First-principles data

HSE06 on r²SCAN geometries gives a Ga atom (bonded to 4 O; 3.77 Å from the defect) at an O vacancy (charge +2; the missing O was bonded to 1 In, 1 Ga and 1 Zn; nearest metals Ga at 2.0 Å, Zn at 2.1 Å, In at 2.3 Å, Ga at 2.6 Å and Ga at 3.3 Å) in low-density a-InGaZnO4 (ρ = 5.53 g/cm³) (remark: such values missed their lab check; a learned potential made the glass; includes a lasting rearrangement of the glass) a quadrupole interaction constant C_Q of the ⁷¹Ga nucleus of -17.3 MHz.